First-principles data

When the reaction AlH2(EtCp)* → AlH2* + (EtCp)* on Al/Ir-terminated IrAl(110) is calculated with harmonic transition-state theory on rev-vdW-DF2 (remark: this method missed its lab check on barriers; a bond is so stretched that an adsorbate may be little more than its pieces; a pose with a barely broken bond is lower; the path may rise further; only an estimate, as no saddle converged), the decadic logarithm of the forward rate coefficient in s⁻¹ at 200 °C is 11.7, the decadic logarithm of the forward rate coefficient in s⁻¹ at 300 °C is 11.8 and the decadic logarithm of the forward rate coefficient in s⁻¹ at 400 °C is 11.8. When an O atom (bonded to 2 H, and to Mo of the surface) of intact adsorbed H2O on (110) surface of molybdenum with a 2×1 superstructure of oxygen in threefold hollows at half-monolayer coverage (adsorbed at a surface density of 0.89 × 10¹⁴ per cm²) is calculated with RPBE ΔSCF on r2SCAN+rVV10 geometries (remark: not checked against measurements), the O 1s CLS relative to O coordinated to 2 H in an isolated H<sub>2</sub>O molecule, with the pre-adsorption surface work function added is -1.16 eV. We ran TASK on r2SCAN+rVV10 geometries on FE BaTiO<sub>3</sub> (tetragonal, P4mm, (001) orientation) between the Rh-terminated faces of two RhAl(001) electrodes shorted together (thickness 17 cation planes, terminated by TiO<sub>2</sub>, RhAl in the CsCl structure strained to match the ferroelectric, abrupt junctions, single-domain state) (remark: the same calculation in HSE06 missed its lab check; the electrode is strained by up to 5.7%; carriers spilled into the film in r2SCAN+rVV10, so barriers and fields reflect a pinned band edge, not the interface) and found that its n-type SBH (polarization away from the interface) is 0.33 eV, its electron Schottky barrier height with polarization pointing toward the interface is -0.27 eV, its p-type SBH (polarization away from the interface) is 2.28 eV and its hole Schottky barrier height with polarization pointing toward the interface is 2.88 eV. We ran ωB97M-V//ωB97X-D3(BJ) on gaseous F2 (name: fluorine) (remark: not checked against measurements; spin-contaminated) and found that its anion vertical detachment energy (anion greatly stretched) is 4.68 eV. We ran TASK on an O vacancy with added 2 H near the interface of nitrided SiO2 on the polar faces of 4H-SiC (0.9 Å into the amorphous SiO2 from interface 1, the Si face, (0001), of 4H-SiC against nitrided SiO2) (remark: one site in one model; the same calculation in HSE06 missed its lab check) and found that its +2/0 CTL referenced to the 4H-SiC VBM is 0.14 eV. We ran ωB97M-V//ωB97X-D3(BJ) on gaseous MoO(OMe)2 (name: dimethoxooxomolybdenum) (remark: a ground state's spin is unsure) and found that its singlet-to-triplet electronic energy change is 0.09 eV. When layered hexagonal (held flat) AlN with Mg on 16.7% of the cation sites and Zr on 16.7% of the cation sites (stress-free, one quasi-random Al32Mg8Zr8N48 cell) is calculated with r2SCAN+rVV10 (remark: not checked against measurements), the lattice parameter a is 3.415 Å and the c-axis lattice parameter is 4.305 Å. When H<sub>i</sub>–B<sub>Si</sub> in sinoite (disilicon dinitride oxide) (charge 0, C1 symmetry, atom: the defect's H, with 1 O as neighbours) is calculated with r²SCAN, the d(H···N) in O–H···N (nearest facing acceptor) is 2.48 Å, the D···A distance (O–H···N, nearest acceptor faced by the bond) is 2.78 Å and the O-H···N angle to the nearest acceptor that the O-H bond points toward is 98 °. We ran ωB97M-V//PBE0-D3(BJ) on the gas-phase reaction Al(C2H5)2(dmap) → Al(CH3N(CH3)CHCH(CH3)O)(C2H5) + C2H6 (dmap: 1-dimethylamino-2-propoxide) (remark: not checked against measurements) and found that its Δ<sub>r</sub>H(298 K) is 158.1 kJ mol⁻¹. When gaseous Mo(CO)2(CNMe) (name: dicarbonyl(methyl isocyanide)molybdenum) is calculated with ωB97X-D3(BJ), the Hirshfeld charge of the molybdenum atom is 0.45 e, the Hirshfeld group charge per coordinated carbonyl is -0.23 e and the Hirshfeld charge on the methyl isocyanide ligand is 0.00 e. When zinc blende AlN with Sc on 25% of the cation sites (stress-free, one quasi-random Al36Sc12N48 cell) is calculated with r²SCAN (remark: not checked against measurements), the ΔE vs. wurtzite (B4) is 64.5 meV per formula unit. When S⁻ production by DEA to gas-phase PS<sub>2</sub> with PS as the neutral fragment is calculated with ωB97M-V//ωB97X-D3(BJ) (remark: not checked against measurements), the E<sub>th</sub> (thermochemical, 0 K) is 1.01 eV. When the gas-phase reaction Y(OEt)3 + NH3 → Y(NH2)(OEt)2 + EtOH is calculated with transition-state theory on ωB97M(2)//PBE0-D3(BJ) (remark: not checked against measurements; the saddle lies below the separated products; the reactants first form a complex; the barrier from the reactants' complex may be much higher), the log10 of the effective first-order rate constant in s⁻¹ for 100 Pa of coreactant at 200 °C is -1.0, the log10 of the effective first-order rate constant in s⁻¹ for 100 Pa of coreactant at 300 °C is 0.6 and the log10 of the effective first-order rate constant in s⁻¹ for 100 Pa of coreactant at 400 °C is 1.7. When V<sub>N</sub>–P<sub>N</sub> in wurtzite gallium(III) nitride in P6<sub>3</sub>mc (in the q = +1 charge state) is calculated with r²SCAN, the Bader atomic charge at a single Ga site (distance to defect centre: 1.3 Å) is 0.92 e, the 2-atom average of the Ga net atomic charge (Bader) at 2.6 Å from the defect center is 1.41 e, the 2-atom average of the Ga net atomic charge (Bader) at 2.8 Å from the defect center is 1.45 e, the 2-atom average of the N net atomic charge (Bader) at 2.8 Å from the defect center is -1.59 e, the Bader atomic charge at a single Ga site (distance to defect centre: 3.3 Å) is 1.18 e and the 2-atom average of the N net atomic charge (Bader) at 3.5 Å from the defect center is -1.60 e. When H<sub>i</sub>–Al<sub>Hf</sub> in ordered Hf<sub>0.5</sub>Zr<sub>0.5</sub>O<sub>2</sub> in Pc (polar orthorhombic phase, alternating Hf/Zr (001) layers, charge state -2) is calculated with r²SCAN (remark: such values missed their lab check), the initial-state O 1s BE shift vs. pristine bulk (one atom, 3.2 Å from defect center) is -0.57 eV, the O 1s binding-energy shift from the defect-free crystal in the initial-state approximation (average of 2 atoms 3.3 Å from the defect center) is -0.34 eV, the initial-state O 1s BE shift vs. pristine bulk (one atom, 3.4 Å from defect center) is -0.36 eV, the initial-state O 1s BE shift vs. pristine bulk (one atom, 3.6 Å from defect center) is -0.21 eV, the initial-state O 1s BE shift vs. pristine bulk (one atom, 3.8 Å from defect center) is -0.03 eV and the initial-state O 1s BE shift vs. pristine bulk (one atom, 4.9 Å from defect center) is -0.63 eV. When aqueous [Cu(CH4N2O)(H2O)5]²⁺ (octahedral, doublet, ligand bound by 1 carbonyl O; ligand, in any protonation state: urea) is calculated with B3LYP-D4/C-PCM with 12 explicit outer waters, the mean bond length from Cu to the ligand's carbonyl O is 2.025 Å, the mean Cu–O(water) bond distance is 2.178 Å, the number of hydrogen bonds donated to outer-sphere water molecules is 11 and the number of H-bonds accepted by the solute from the outer waters is 4.